{"formula": "Cu6TiSi2S9", "sg": "Imm2", "xc": "r²SCANh", "calculated bandgap [eV]": 1.3}
{"formula": "ScO2H", "sg": "R-3m, rhombohedral", "xc": "r2SCAN meta-GGA", "calculated bandgap [eV]": 4.5}
{"formula": "Cd2Se7O16", "sg": "P1, triclinic", "xc": "HSE06 hybrid DFT", "calculated bandgap [eV]": 4.5}
{"formula": "Sc6MoO12", "sg": "R-3", "xc": "HSE06 hybrid DFT", "calculated bandgap [eV]": 3.8}
{"formula": "Cu2MgSnS4", "sg": "I-42m", "xc": "an optimally tuned hybrid with spin-orbit coupling", "calculated bandgap [eV]": 1.6, "experiment": "band gap 1.6 eV"}
{"formula": "BaTeF6", "sg": "P-1, triclinic", "xc": "HSE06 hybrid DFT", "calculated bandgap [eV]": 5.6}
{"formula": "Rb2HfGe3O9", "sg": "P63/m", "xc": "r²SCANh", "calculated bandgap [eV]": 5.4}
{"formula": "PF3·2HF", "sg": "P1", "xc": "r²SCAN+rVV10", "calculated bandgap [eV]": 6.4}